DFT results

Formula; Space group; Case; Method; Remark; Result
α-GeSe; Pnma; C on Se's site; r²SCAN+rVV10; -; "Bader charge of the C atom in charge state 0 -1.31 e; Bader charge of the C atom in charge state -2 -1.52 e"
Nb3Te4; P63/m; r2SCAN structure; r2SCAN meta-GGA; without dispersion, so weakly bound layers or chains may lie too far apart; "ρλ along the a axis at constant λ 390 ×10⁻¹⁶ Ω m²; product of bulk resistivity and electron mean free path for current along c, with constant mean free path 17.2 ×10⁻¹⁶ Ω m²; resistivity scaling figure of merit ρλ (constant-λ approximation, from orientation-averaged σ) 47.5 ×10⁻¹⁶ Ω m²"
amorphous multicomponent oxide with In, Ga and Zn cations in a mole ratio of 1:2:1; -; Zn atom (bonded to 4 O at 1.92 to 2.06 Å), defect-free, melt-quenched sample 1; r²SCAN with semicore states; "such values missed their lab check; a learned potential made the glass; the sign means little, as η is near 1"; ⁶⁷Zn quadrupole coupling C_Q (eQV_zz/h) 19.7 MHz
Be-doped wurtzite ZnO with Be on 8.33% of cation sites; -; (0001) film, equibiaxial strain -3%, one SQS realization, cell contents Zn₄₄Be₄O₄₈; DFT-LDA; not checked against measurements; "lattice constant a 3.047 Å; cell length c 5.227 Å"
low-density a-InGaZnO₄ (ρ = 4.75 g/cm³); -; "O atom (neighbours Zn at 1.90 Å (which has 4 O), In at 2.03 Å (4 O), In at 2.05 Å (5 O); 2.44 Å from the defect) at an O vacancy (charge +1; the missing O was bonded to 3 In; nearest metals In at 2.2 Å, In at 2.3 Å, In at 3.0 Å, Zn at 3.2 Å and In at 3.7 Å)"; r2SCAN meta-GGA; "a learned potential made the glass; this form is never the stable one in HSE06"; "l = 0 component of the spin population in the atom's PAW augmentation sphere 0.008 electrons; p spin population ρ_p inside the atom's PAW sphere 0.038 electrons"
a-Al₂O₃ with an OH site density of 7.2 sites/nm²; -; "reaction C11H19O2* + H* → Hthd at a full inhibitor layer of 2,2,6,6-tetramethyl-3,5-heptanedione (enol) (bound by Hthd + OH* → C11H19O2* + H2O; 1.8 per nm²), cell footprint 1.11 nm²"; HSE06-D3(BJ)//r²SCAN+rVV10; "r2SCAN+rVV10 missed its lab check on layers' densities and losses; crowded by its periodic images; one patch of a glass that a learned potential made; the slab has a lower form"; energy barrier 1.41 eV
β-Si₃N₄; -; N_Si defect, total spin moment of 0 μB in the -3 charge state and 1 μB in the -4 charge state, with a metastable structure in the -3 charge state; r2SCAN meta-GGA; "a lower electronic state was found; one charge is never the lowest (negative U); the same atoms are lower as another defect; an unsure charge correction; from an extrapolated curve; such values missed their lab check"; structural relaxation energy of the q = -4 state from the atomic positions of the q = -3 state 3.43 eV
a free-standing (100) film of 8 cation layers cut from antipolar orthorhombic (Pbca) Hf0.5Zr0.5O2; -; indexed on a 10.0 × 5.2 × 5.1 Å cell, Hf and Zr in alternate planes, bare; HSE06 on r²SCAN+rVV10 geometries; not checked against measurements; "surface energy σ (mean of both faces) 1.84 J/m²; E − E(bulk monoclinic P21/c) 436.4 meV per cation; bulk energy of the parent phase with respect to monoclinic P21/c bulk 55.4 meV per cation; absolute vacuum-level difference between the two surfaces 0.00 eV"
decomposition of adsorbed Mo(C₆H₆)(CO) to adsorbed Mo(C₆H₆) and adsorbed CO on the Mo(110) surface; -; -; rev-vdW-DF2; "this method puts whole depositions too far uphill; close to its periodic image, so may depend on the cell's size"; ΔE of reaction with adsorbates at infinite separation 0.62 eV
p(2×2) asymmetric-dimer reconstruction of clean Si(100); -; B atom (bonded to 3 Cl, and to Si of the surface) of intact adsorbed BCl3, θ = 0.85 nm⁻²; HSE06 ΔSCF on r²SCAN+rVV10 geometries; "its lab check passed, but had no case like this; at best metastable, as a reacted form is lower"; binding energy E_b of the boron 1s level with respect to the vacuum level of the surface without adsorbates (calibrated to one measured line) 195.42 eV
H₂S adsorbed on bare bixbyite-structured Y₂O₃(111); -; coverage 0.52 per nm², reacted: split into SH (on Y) and H (on O), 1 S-H bond opened; HSE06-D3//r²SCAN+rVV10; "not checked against measurements; other products may be lower"; reactive adsorption energy relative to the gas-phase molecule (negative = exothermic) -2.84 eV
gaseous BHF2; -; name: difluoroborane; ωB97X-D3(BJ); -; "boron–hydrogen distance 1.191 Å; B(center)–F(ligand) distance 1.321 Å; F–B–F interatomic angle 118 °; bond angle ∠(F–B–H) 121 °"
H-passivated Si(001)-2×1; -; reaction GeCl2(g) + H* → GeHCl2* (insertion in a surface bond) at a surface Ge atom next to Ge, calculated in a cell of 2.36 square nanometers; transition-state theory on r²SCAN+rVV10; not checked against measurements; "log10 k for the surface reaction of the adsorbed reactant (k in s⁻¹, 800 °C) 7.3; log10 k for the surface reaction of the adsorbed reactant (k in s⁻¹, 1000 °C) 8.1"
a-HfO₂ with an OH site density of 6.7 sites/nm²; -; "reaction Hf(NMe2)4 → HfC8H24N4(H)* (in which the surface's O-H bond parts, with what it took from the surface in brackets; Hf(NMe2)4 = tetrakis(dimethylamido)hafnium) at a full inhibitor layer of bis(dimethylamino)dimethylsilane (bound by SiMe2(NMe2)2 + H* → SiC4H12N* + C2H7N; 1.7 per nm²), 1.19 nm² slab cell, gas phase at 10 Pa"; transition-state theory on ωB97M-V//r²SCAN+rVV10; "not checked against measurements; a product has no bond to the surface, and might desorb; one patch of a glass that a learned potential made; the product can fall back, so it assumes a further step that takes 1 s; with estimated vibrations"; "log10(net TOF / s⁻¹) at 150 °C, without competing reactions -17.4; log10(net TOF / s⁻¹) at 250 °C, without competing reactions -18.0; log10(net TOF / s⁻¹) at 350 °C, without competing reactions -18.5"
gas-phase dissociative electron attachment e⁻ + InMe(NCO) → In(NCO) + CH3⁻; -; -; CCSD(T)//ωB97X-D3(BJ); not checked against measurements; minimum energy thermochemically required for the reaction at 0 K 0.53 eV
wurtzite AlN with In on 8.33% of the cation sites, with the dopants filling whole columns along c; -; stress-free, Al44In4N48 cell; DFT-LDA; the same calculation in r2SCAN+rVV10 missed its lab check; "optical dielectric constant normal to the c-axis 4.66; electronic dielectric constant along [0001] 4.88"
amorphous multicomponent oxide with In, Ga and Zn cations in a mole ratio of 4:2:3; -; "O atom (bonded to 1 In, 1 Ga and 1 Zn; 3.14 Å from the defect) at an O vacancy (charge +2; the missing O was bonded to 1 In, 1 Ga and 2 Zn; nearest metals Zn at 2.1 Å, In at 2.5 Å, Ga at 2.6 Å, Zn at 2.7 Å and Zn at 3.5 Å)"; HSE06 on r²SCAN geometries; "such values missed their lab check; a learned potential made the glass; includes a lasting rearrangement of the glass"; ¹⁷O quadrupole coupling constant (C_Q) 6.27 MHz
interstitial H near the interface of amorphous HfO2 on monolayer MoS2; -; 0.2 Å into the amorphous HfO2 from interface 1, bonded to 1 O at charge +1, bonded to 1 Hf at charge -1; HISS; "one site in one model; one charge is only metastable; the same calculation in HSE06 missed its lab check"; defect level (+1/-1) above the valence band edge of monolayer MoS₂ 2.91 eV
the gas-phase reaction AlH2Cl → AlCl + H2; -; -; optB88-vdW//PBE0-D3(BJ); the same calculation in ωB97M-V missed its lab check on main-group barriers; activation enthalpy at 298 K (one step) 289.2 kJ/mol
a-SiO₂ with an OH site density of 4.1 sites/nm²; -; "reaction Ru(chd)(CO)3 → Ru(chd)(CO)2* + CO (Ru(chd)(CO)3 = tricarbonyl(1,3-cyclohexadiene)ruthenium) at a full inhibitor layer of (dimethylamino)trimethylsilane (bound by SiMe3(NMe2) + H* → SiC3H9* + C2H7N; 2.8 per nm²), less one molecule per cell,, cell footprint 1.45 nm²"; ωB97M-V//r²SCAN+rVV10; "not checked against measurements; a product has no bond to the surface, and might desorb; one patch of a glass that a learned potential made; the slab has a lower form"; "adsorbed-product state energy with respect to the isolated reactants 0.53 eV; reaction energy from the separated reactants to the separated products 0.76 eV"
a free-standing (-111) film of 6 cation layers cut from monoclinic (P21/c) HfO2; -; bare, doped with 1 Be for Hf and 1 O vacancy per 44 Å² cell, dopants in the outermost cation layer; r²SCAN on r²SCAN+rVV10 geometries; not checked against measurements; "solution energy (taking up wurtzite BeO and giving off monoclinic HfO2) 1.071 eV per Be; vacuum-level offset of the doped film minus that of the undoped film (dopant-side face relative to the opposite face) 0.32 eV"
clean Si(001)-2x1 with its in-plane lattice constant changed by −3.0%; -; reaction Pb (adatom) + Si (top layer) → Pb (top layer) + Si (adatom) (an adatom's exchange into the top layer), cell cross-section 2.22 nm² parallel to the surface; transition-state theory on HSE06-D3(BJ)//r²SCAN+rVV10; "not checked against measurements; a structure isn't fully relaxed"; "log10 of k in 1/s for the activated step at a temperature of 400 °C 1.3; log10 of k in 1/s for the activated step at a temperature of 600 °C 3.9; log10 of k in 1/s for the activated step at a temperature of 800 °C 5.6; log10 of k in 1/s for the activated step at a temperature of 1000 °C 6.8"
amorphous organosilicate dielectric (SiCOH) averaging 0.67 methyl groups per silicon atom (simulated as Si₂₇C₁₈O₄₅H₅₄); -; one NO molecule, site of lowest insertion energy in one supercell, nearest atom of the unperturbed glass 2.71 Å from its center, tightest contact O–H 2.61 Å; PBE0-D3(BJ) on r²SCAN+rVV10 geometries; "not checked against measurements; the glass is a bond-switching model; the search can miss sites where the gas takes an electron or reacts"; solution energy E_sol (gas-phase reference, negative = bound) -0.23 eV
amorphous multicomponent oxide with In, Ga and Zn cations in a mole ratio of 4:1:1; -; "O atom (bonded to 3 In and 1 Ga; 3.99 Å from the defect) at interstitial H (charge -1; as a hydroxyl; nearest metals In at 2.4 Å, In at 2.5 Å, In at 2.8 Å, In at 2.9 Å and In at 2.9 Å)"; r2SCAN meta-GGA; "such values missed their lab check; a learned potential made the glass; it may ionize in a larger cell; metals trap two of the electrons, and in HSE06 such forms are almost never as stable as charge +1; includes a lasting rearrangement of the glass"; "¹⁷O quadrupole coupling constant (C_Q) 2.21 MHz; EFG asymmetry parameter η 0.63"